r2SCAN+U gives triclinic Cu2MnO8P2 (P1) a NN P–O separation of 1.52 angstrom, a NN Cu–O separation of 1.91 angstrom and a NN Mn–O separation of 2.08 angstrom. DFT (r2SCAN) gives SrZnO2 (Pna21) a heat of formation of -2.24 eV per atom. DFT (r2SCAN) gives monoclinic F3Rb2Tl (C2/m) an electron effective mass m_e* at 5° from a of 0.71 mₑ, an electron m* (∥ b) of 0.74 mₑ and an effective electron mass at 5° to the ab-plane normal of 0.79 mₑ. r2SCAN+U gives tetragonal Cl6CuNiTl2 (I4/mmm) a V_zz(Ni) of -7.77 ×10²¹ V/m², an asymmetry parameter of the electric field gradient at Ni of 0.00, an unsigned quadrupole coupling constant (QCC) of Ni of 30.4 MHz and a highest-frequency Ni NQR line of 15.2 MHz.